DFT results

DFT-LDA run on TiCrAs (P-62m, No. 189), substitutional P impurity at the As site (next to 6 Cr and 3 Ti), 1 out of 9 finished: density of states N(E) averaged over approximately E_F ± 0.4 eV = 0.708 states/eV per atom
HSE run on YIrAsO (P4/nmm, No. 129) finished: density of states N(E) averaged over approximately E_F ± 0.4 eV = 0.240 states/eV per atom
DFT-LDA run on Nb3Rh (Pm-3n, No. 223), substitutional Hf impurity at the Nb site, 1 out of 24 finished: density of states N(E) averaged over approximately E_F ± 0.4 eV = 0.903 states/eV per atom
HISS run on Ni2In3 (P-3m1, No. 164), substitutional Sc impurity at the Ni site, 8.33% Sc doping finished: density of states N(E) averaged over approximately E_F ± 0.4 eV = 0.239 states/eV per atom
optB88-vdW run on B2 PdAl (Pm-3m, No. 221), substitutional Pt impurity at the Al site, 1 out of 16 finished: density of states N(E) averaged over approximately E_F ± 0.4 eV = 0.296 states/eV per atom
HSEsol run on ScZr4 (C2/m) finished: density of states N(E) averaged over approximately E_F ± 0.4 eV = 1.155 states/eV per atom
r²SCAN run on ScZrBi (I4/mmm, No. 139), substitutional Ta impurity at the Zr site, 1 out of 10 finished: density of states N(E) averaged over approximately E_F ± 0.4 eV = 0.904 states/eV per atom
BEEF-vdW run on SrLa3Zn2 (P4/mmm, No. 123), substitutional Al impurity at the Zn site, 1 out of 8 finished: density of states N(E) averaged over approximately E_F ± 0.4 eV = 1.229 states/eV per atom
SCAN run on Ti3MoNi4Si4 (Pm, No. 6), neutral Ti antisite on the Ni site (site 1 of 4), 24-atom supercell finished: density of states N(E) averaged over approximately E_F ± 0.4 eV = 0.614 states/eV per atom
r²SCAN+SOC run on SnGeSi (P-3m1, No. 164), neutral Sn antisite on the Si site, 24-atom supercell finished: density of states N(E) averaged over approximately E_F ± 0.4 eV = 0.189 states/eV per atom
r²SCAN run on A15 Zr3Au finished: density of states N(E) averaged over approximately E_F ± 0.4 eV = 0.947 states/eV per atom
rVV10 run on VPt4SSe9 (P3m1), Te substituting for Se (site 8 of 9), 1 in 27 (remark: doubtful: the cells may differ in a second way, such as a distortion that only some of them made, so their differences needn't come from the stated change) finished: density of states N(E) averaged over approximately E_F ± 0.4 eV = 0.377 states/eV per atom, spin polarisation in the vicinity of the Fermi level = 45.14 %, net μ_spin per cell = 4.098 Bohr magnetons, maximum site-projected spin moment = 1.522 Bohr magnetons